Task: estimate the r2SCAN on r2SCAN+rVV10 geometries result for a surface Hf atom (bonded to 5 O and N, and to Cl of the adsorbate; 1.2 Å below the adsorbate-free surface's top heavy atom) beside the adsorbed product of the step N-H* + HfCl4 → N-HfCl3* + HCl on amino-functionalized (001) facet of monoclinic-phase HfO₂, carrying 3.8 NH₂ bridges and 3.8 OH bridges per nm² (coverage 0.95 per nm²) (remark: the surface is metastable, as it has a lower form; the product may have lower forms).
Answer: ground-state QTAIM charge of Hf 2.57 e and Bader charge of Hf with the core hole (hole charge included) 2.69 e

Q: What does r2SCAN on r2SCAN+rVV10 geometries give for a Hf atom (in C9H24HfN3; bonded to 3 N, and to O of the surface) of the adsorbed product of the step O-H* + Hf(NEtMe)4 → O-Hf(NEtMe)3* + HNEtMe on amorphous SiO2 with 4.1 OH per nm² (coverage 0.69 per nm²) (remark: one small patch, and a learned potential made the glass; the surface is metastable, as it has a lower form; the product may have lower forms)?
A: The ground-state QTAIM charge of Hf is 2.38 e, the Bader charge of Hf with the core hole (hole charge included) is 2.41 e and the Bader electrons gained by the adsorbate upon core-hole creation (overestimates the charge transfer) is 0.19.

Task: estimate the r2SCAN result for a Hf atom (bonded to 6 O at 1.92 to 2.73 Å; 5.3 Å into the amorphous HfO2 from the electrode's outer plane) in a stack of amorphous HfO₂ capacitor with TaN(001) electrodes and 4.8 excess O atoms per nm² (remark: one small model of the interface; the stack has a lower, rebuilt form).
Answer: ground-state QTAIM charge of Hf 2.67 e

Task: estimate the r2SCAN result for Oᵢ in monoclinic ZrHfO₄ (Pc) (polar orthorhombic phase, Hf and Zr in alternate (001) planes, charge 0, on the O site with 2 Zr at 2.04 to 2.16 Å and 1 Hf at 2.13 Å).
Answer: atoms-in-molecules (AIM) charge of one hafnium atom 3.5 Å from the defect's center 2.66 e, atoms-in-molecules (AIM) charge of one oxygen atom 4.0 Å from the defect's center -1.34 e, atoms-in-molecules (AIM) charge of one oxygen atom 4.3 Å from the defect's center -1.34 e, atoms-in-molecules (AIM) charge of one zirconium atom 4.5 Å from the defect's center 2.67 e and atoms-in-molecules (AIM) charge of one oxygen atom 4.9 Å from the defect's center -1.33 e